DFT results

Crystal; Space group; System; Theory; Remark; Result
ZrSiO4; I41/amd; Pd on Si's site; HSE06 hybrid DFT; -; "shortest Pd–O separation, defect charge +1 1.81 angstrom; off-center distance of the Pd dopant, charge state +1 0.04 angstrom; shortest Pd–O separation, defect charge 0 1.83 angstrom; off-center distance of the Pd dopant, charge state 0 0.17 angstrom; shortest Pd–O separation, defect charge -1 1.87 angstrom; off-center distance of the Pd dopant, charge state -1 0.47 angstrom"
C-type La₂O₃; -; Pd on the La site, 8a site, CN = 6 (O), d_avg = 2.45 Å; DD-RSH-CAM; -; "shortest Pd–O separation, defect charge -2 2.12 angstrom; off-center distance of the Pd dopant, charge state -2 1.22 angstrom; shortest Pd–O separation, defect charge -3 2.09 angstrom; off-center distance of the Pd dopant, charge state -3 1.48 angstrom"
cuprite Cu₂O; -; Pd at an interstitial site; DD-RSH-CAM; this charge state isn't settled; "shortest Pd–O separation, defect charge +2 2.38 angstrom; shortest Pd–O separation, defect charge +1 2.38 angstrom; shortest Pd–O separation, defect charge 0 2.27 angstrom; shortest Pd–Cu separation, defect charge -1 2.40 angstrom"